Computed values

At the r²SCAN, for the best-conducting or the mean polarisation level, BaPdSr₃ (Pm3̄m) shows a lowest plasmon energy for the most conductive or the average polarisation of 4.95 eV. At the r²SCAN, for the best-conducting or the mean polarisation level, AlGa₂Mg₂ (I4/mmm) shows a lowest plasmon energy for the most conductive or the average polarisation of 13.51 eV. At the r²SCAN, for the best-conducting or the mean polarisation level, GaRhTi (F4̄3m) shows a lowest plasmon energy for the most conductive or the average polarisation of 14.49 eV. According to r²SCAN, for the best-conducting or the mean polarisation, HgLi₂Sr (Fm3̄m) has a lowest plasmon energy for the most conductive or the average polarisation of 8.21 eV. At the r²SCAN, for the best-conducting or the mean polarisation level, BaIn₂Pb₂ (C2/m) shows a lowest plasmon energy for the most conductive or the average polarisation of 10.28 eV. According to r²SCAN, for the best-conducting or the mean polarisation, PbPd₃ (Pm3̄m) (remark: above a zero of ε1 at 0.19 eV that is too damped to count) has a lowest plasmon energy for the most conductive or the average polarisation of 20.70 eV. According to r²SCAN, for the best-conducting or the mean polarisation, CaGaSi (P6₃/mmc) (remark: above a zero of ε1 at 0.94 eV that is too damped to count) has a lowest plasmon energy for the most conductive or the average polarisation of 13.70 eV. At the r²SCAN, for the best-conducting or the mean polarisation level, Os₂PtZr₃ (P3̄m1) shows a lowest plasmon energy for the most conductive or the average polarisation of 13.96 eV. At the PBEsol, for the best-conducting or the mean polarisation level, Be₂Pd₂Sr (I4/mmm) (wavelength: 633, thickness: 10) (remark: above a zero of ε1 at 4.91 eV that is too damped to count) shows a lowest plasmon energy for the most conductive or the average polarisation of 12.19 eV. According to r²SCAN, for the best-conducting or the mean polarisation, NaO₆Re₂ (Fm3̄m) (wavelength: 633, thickness: 10) has a lowest plasmon energy for the most conductive or the average polarisation of 2.63 eV. At the r²SCAN+rVV10, for the best-conducting or the mean polarisation level, In₂Mg₂Sr (I4/mmm) shows a lowest plasmon energy for the most conductive or the average polarisation of 10.94 eV. At the r²SCAN, for the best-conducting or the mean polarisation level, LuB6 (Pm-3m) shows a lowest plasmon energy for the most conductive or the average polarisation of 1.91 eV. At the r²SCAN, for the best-conducting or the mean polarisation level, HfPt₂ (I4/mmm) shows a lowest plasmon energy for the most conductive or the average polarisation of 11.66 eV. According to r²SCAN+rVV10, for the best-conducting or the mean polarisation, BaS₃Ta (P6₃/mmc) has a lowest plasmon energy for the most conductive or the average polarisation of 1.45 eV. According to PBEsol, for the best-conducting or the mean polarisation, AlPd₂Y (Fm3̄m) (wavelength: 633, thickness: 10) has a lowest plasmon energy for the most conductive or the average polarisation of 13.40 eV. According to r²SCAN+rVV10, for the best-conducting or the mean polarisation, CaHgNa₂ (P4mm) has a lowest plasmon energy for the most conductive or the average polarisation of 6.88 eV. At the r²SCAN, for the best-conducting or the mean polarisation level, AcSeTe (P4/nmm) (wavelength: 1064, thickness: 10) shows a lowest plasmon energy for the most conductive or the average polarisation of 2.26 eV. At the r²SCAN+rVV10, for the best-conducting or the mean polarisation level, Na3TlSe (I4/mmm) shows a lowest plasmon energy for the most conductive or the average polarisation of 2.78 eV. At the r²SCAN, for the best-conducting or the mean polarisation level, CaN₂Ta (P6₃/mmc) shows a lowest plasmon energy for the most conductive or the average polarisation of 1.55 eV. According to r²SCAN, for the best-conducting or the mean polarisation, Ca₂InN (Cmcm) has a lowest plasmon energy for the most conductive or the average polarisation of 11.10 eV. According to PBE, for the best-conducting or the mean polarisation, In₄MgSc (P4/mmm) (wavelength: 300, thickness: 10) has a lowest plasmon energy for the most conductive or the average polarisation of 11.51 eV. According to PBEsol, for the best-conducting or the mean polarisation, C₂Cr₃ (Cmcm) (wavelength: 633, thickness: 10) has a lowest plasmon energy for the most conductive or the average polarisation of 12.11 eV. According to PBEsol, for the best-conducting or the mean polarisation, Cd₂Li₂Zn (R3̄m) (wavelength: 250, thickness: 10) has a lowest plasmon energy for the most conductive or the average polarisation of 9.43 eV. According to r²SCAN, for the best-conducting or the mean polarisation, HgLi₄ (I4/m) has a lowest plasmon energy for the most conductive or the average polarisation of 7.29 eV. According to r²SCAN, for the best-conducting or the mean polarisation, Lu2NiSn6 (Cmmm) has a lowest plasmon energy for the most conductive or the average polarisation of 14.38 eV. According to r²SCAN+rVV10, for the best-conducting or the mean polarisation, As₂BaBe (I4/mmm) has a lowest plasmon energy for the most conductive or the average polarisation of 12.94 eV. At the r²SCAN, for the best-conducting or the mean polarisation level, TiMoC2 (R-3m) (remark: above a zero of ε1 at 1.95 eV that is too damped to count) shows a lowest plasmon energy for the most conductive or the average polarisation of 13.33 eV. At the r²SCAN, for the best-conducting or the mean polarisation level, Li2PdGa (F-43m) (remark: above a zero of ε1 at 4.36 eV that is too damped to count) shows a lowest plasmon energy for the most conductive or the average polarisation of 7.46 eV. At the r²SCAN, for the best-conducting or the mean polarisation level, P₇Zr₈ (Fm3̄m) (remark: above a zero of ε1 at 2.43 eV that is too damped to count) shows a lowest plasmon energy for the most conductive or the average polarisation of 18.75 eV. At the r²SCAN+rVV10, for the best-conducting or the mean polarisation level, ClCo₂ISe₂ (Pmm2) shows a lowest plasmon energy for the most conductive or the average polarisation of 21.76 eV. According to r²SCAN, for the best-conducting or the mean polarisation, BCaPd₃ (Pm3̄m) has a lowest plasmon energy for the most conductive or the average polarisation of 12.10 eV. According to PBEsol, for the best-conducting or the mean polarisation, HfSc₂Se₄ (Cmmm) (wavelength: 633, thickness: 200) has a lowest plasmon energy for the most conductive or the average polarisation of 18.92 eV.